dried amorphous SiO2, with strained, exposed Si and 1.4 free OH per nm², F atom (bonded to Si of the surface; F-surface Si 1.57 Å) of reacted NF3 (split into FNO (with O from the slab, with no bond to the surface) and 2 × F (on Si)), coverage 0.69 per nm² | HSE06 ΔSCF on r2SCAN+rVV10 geometries (remark: its lab check passed, but had no case like this; one small patch, and a learned potential made the glass; the surface is metastable, as it has a lower form; other products may be lower) | fluorine 1s ionisation energy referred to the adsorbate-free surface's vacuum level after calibration against a single measured line: 692.36 eV
transition state of the gas-phase ligand exchange Pt(CH3)3Cp + AlH3 → PtH(CH3)3 + AlH2Cp, singlet path, step 1 of 2 | ωB97X-D3(BJ) | r(Pt–C) of the scissile bond: 2.32 Å | Pt-C MBO (bond broken on reaction): 0.99 | r(Al–H) of the scissile bond: 1.59 Å | Al-H MBO (bond broken on reaction): 0.83 | Pt-H internuclear distance for the bond formed in going from reactants to products: 2.68 Å | Pt-H MBO (bond formed on reaction): 0.10
antipolar orthorhombic (Pbca) Hf0.5Zr0.5O2 with Gd on 6.25% of the cation sites and compensating vacancies on 1.56% of the O sites, clamped to the polar phase's (001) plane at -1% biaxial strain, in its own lowest orientation, one quasi-random Hf15Zr15Gd2O63 cell | r2SCAN+rVV10 | effective coordination of Gd atoms: 6.4 | mean bond distance of Gd to its bonded neighbours: 2.286 Å | effective coordination of Hf atoms: 6.8 | mean bond distance of Hf to its bonded neighbours: 2.128 Å | effective coordination of Zr atoms: 6.7 | mean bond distance of Zr to its bonded neighbours: 2.140 Å
the gas-phase dissociation TeCl(OEt) → Te(OEt) + Cl | B2GP-PLYP-D3(BJ)//ωB97X-D3(BJ) (remark: not checked against measurements) | BDE(0 K): 2.69 eV